Simulation summary

When Fe3 Mn1 (No. 187) is calculated with DFT (LDA) (remark: doubtful), the mean Fermi velocity is 3.324 10⁵ m/s. We ran DFT-PBEsol on Mo1 N2 Zr1 (No. 187) (-1% equibiaxial strain in (10-10)) (remark: doubtful) and found that its mean Fermi velocity is 2.695 10⁵ m/s. When AlB2-type ThAl2 (uniaxial strain ∥ [0001]: +2.4%) is calculated with DFT-PBEsol (remark: doubtful), the mean Fermi velocity is 4.199 10⁵ m/s. When Bi1 Ge1 Mg1 P1 (No. 160) (uniaxial strain ∥ [1-100]: -1.6%) is calculated with DFT-PBE, the mean Fermi velocity is 7.706 10⁵ m/s and the energy relative to the unstrained cell is 1.977 meV/atom. When La3Mg (Pm-3m) is calculated with DFT-PBEsol, the mean Fermi velocity is 3.728 10⁵ m/s, the shear modulus (Hill average) is 20.39 GPa, the Young's modulus (Hill average) is 50.86 GPa, the elastic constant C11 is 54.05 GPa, the elastic constant C12 is 23.30 GPa and the elastic constant C44 is 24.63 GPa. When Sb2 Si1 Zn1 (No. 123) (constrained to the ZnSiBi2 lattice) is calculated with DFT-PBEsol (remark: doubtful), the mean Fermi velocity is 8.851 10⁵ m/s. We ran DFT-PBEsol on ZrN (P63/mmc) (+0.8% biaxial strain in the (0001) plane) (remark: doubtful) and found that its mean Fermi velocity is 4.706 10⁵ m/s. We ran PBE+D3(BJ) on Ca1 Sn1 (No. 63) (remark: doubtful) and found that its mean Fermi velocity is 4.193 10⁵ m/s. We ran PBE+rVV10L on Hf1 S1 Te1 (No. 156) and found that its mean Fermi velocity is 3.700 10⁵ m/s. We ran rev-vdW-DF2 on Pt1 Te2 (No. 164) (remark: doubtful) and found that its mean Fermi velocity is 5.221 10⁵ m/s. We ran DFT (LDA) on Bi1 Se3 (No. 123) (constrained to the AuSe3 lattice) (remark: doubtful) and found that its mean Fermi velocity is 11.71 10⁵ m/s. We ran DFT-PBEsol on CoAl3 (Pm-3m) (-1.5% uniaxial strain along [111]) (remark: doubtful) and found that its mean Fermi velocity is 5.512 10⁵ m/s and its uniaxial stress, positive in tension is -2.965 GPa. When Al (No. 225) is calculated with PBEsol+D3(BJ) (remark: doubtful), the mean Fermi velocity is 14.21 10⁵ m/s. When Ti3Hg (Pm-3m) is calculated with DFT-PBEsol (remark: doubtful), the mean Fermi velocity is 2.387 10⁵ m/s. When Na1 Sn3 (No. 221) (uniaxial strain ∥ [001]: +1.2%) is calculated with DFT (LDA) (remark: doubtful), the mean Fermi velocity is 7.381 10⁵ m/s. We ran DFT-PBE on Bi3 Hg1 (No. 221) (remark: doubtful) and found that its mean Fermi velocity is 5.924 10⁵ m/s.